Calculations on an O atom (bonded to 1 Ga and 2 Zn; to 2 Ga and 2 Zn without the defect; 3.19 Å from the defect) at an O vacancy (charge 0; the missing O was bonded to 1 Ga and 2 Zn; nearest metals Ga at 1.5 Å, Zn at 1.6 Å, Zn at 1.8 Å, Zn at 2.9 Å and Zn at 3.8 Å) in amorphous Ga-Zn oxide (Ga:Zn = 1:1) with HSE06 on r2SCAN geometries (remark: such values missed their lab check; a learned potential made the glass) yield an oxygen-17 quadrupolar coupling C_Q of 3.03 MHz.
Calculations on a Ga atom (bonded to 4 O; 3.35 Å from the defect) at an O vacancy holding one H (charge -1; as H on metal; the missing O was bonded to 3 In and 1 Ga; nearest metals Ga at 1.5 Å, In at 2.4 Å, In at 2.4 Å, In at 2.5 Å and Ga at 3.6 Å) in amorphous In-Ga oxide (In:Ga = 1:1) with r²SCAN (remark: not checked against measurements; a learned potential made the glass; it may ionize in a larger cell; metals trap two of the electrons, and in HSE06 such forms are almost never as stable as charge +1; without the cell's charged background, about 0.2 eV higher per unit of positive charge; with the core hole its sign may differ) yield an initial-state Ga 1s binding energy relative to the average for gallium in the defect-free film of -0.01 eV and a defect-induced initial-state shift in the Ga 1s binding energy of the same atom of -0.15 eV.